First-principles data

InZrSb2 (space group Amm2, no. 38), Ti_Zr center, on 1 of 6 sublattice sites by MS-PBEl → N(E) within ~0.4 eV of EF 0.371 states/eV per atom
Nb3Ta4 (space group P6/mmm, no. 191) by HSE12s+SOC → N(E) within ~0.4 eV of EF 0.727 states/eV per atom
ZnCo2Y (space group R3m, no. 160), Zn_i⁰ center, 32-atom supercell by SOGGA → N(E) within ~0.4 eV of EF 0.981 states/eV per atom, spin polarisation near the Fermi level -32.84 %, total spin moment per cell 17.42 μB, highest spin moment of any atom 1.342 μB
GaFe (space group R-3m, no. 166) by r2SCAN meta-GGA → N(E) within ~0.4 eV of EF 0.468 states/eV per atom, spin polarisation near the Fermi level -54.06 %, highest spin moment of any atom 2.596 μB